First-principles data

Calculations on boundary diffusion of the substitutional-S/Al-site-vacancy pair along the Σ3 (112) symmetric tilt boundary with [1-10] tilt axis in CsCl-type IrAl with RPBE (remark: not checked against measurements) yield a migration barrier (along [1-10]) of 2.59 eV, a migration barrier (along [11-1]) of 3.37 eV, a migration barrier in the easiest direction minus the bulk's of 0.70 eV and a migration barrier in the easiest direction minus the bulk's, plus the segregation energy of -0.19 eV.
With optB86b-vdW on r²SCAN geometries, we obtain for Sn migration by the vacancy mechanism in Ni3Si (Pm-3m) (starting from Sn on Ni's site and a vacancy of Ni, whose lowest pair has Sn moved to Si's site) (remark: not checked against measurements; an upper bound; activation energies built on it missed their lab check) a migration barrier (in all three dimensions) of 1.24 eV and a top of the highest hop in which the guest moves (above the lowest guest-vacancy pair) of 0.57 eV.
Calculations on Cd diffusion by exchange with a vacancy in RuAl (Pm-3m) (substituting for Al, as a complex with a vacant Al site) with RPBE on r²SCAN geometries (remark: not checked against measurements; a structure wasn't relaxed in its final electronic state; an upper bound; activation energies built on it missed their lab check) yield a migration barrier (in all three dimensions) of 3.26 eV and a top of the highest hop in which the guest moves (above the lowest guest-vacancy pair) of 3.16 eV.
With PBEsol on r²SCAN geometries, we obtain for Sn diffusion by exchange with a vacancy in Mo3Si (Pm-3n) (substituting for Mo, as a complex with a vacant Mo site) (remark: not checked against measurements; an upper bound; activation energies built on it missed their lab check) a migration barrier (along [010]) of 3.53 eV, a upper bound on the migration barrier (in all three dimensions) of 3.75 eV and a top of the highest hop in which the guest moves (above the lowest guest-vacancy pair) of 1.99 eV.
With optB86b-vdW on r²SCAN geometries, we obtain for Ir_i migration in ZrSi2 (Cmcm) (with b the longest axis and c the shortest) (remark: not checked against measurements) a migration barrier (along [100]) of 3.17 eV, a upper bound on the migration barrier (within the (010) plane) of 3.23 eV, a upper bound on the migration barrier (in all three dimensions) of 5.78 eV and a solution energy at the highest saddle (against bulk Ir) of 2.35 eV.